## HfTaS2Se2 (P2/m)
HSE06+D3(BJ) results
calculated electronic band gap: 0.00 eV

## Ag3Ga (Pm-3m)
PBEsol results
calculated electronic band gap: 0.00 eV